Computed values

KLuGeSe3 [P21/m] by r2SCAN+rVV10 => cell volume per atom 28.1 Å³/atom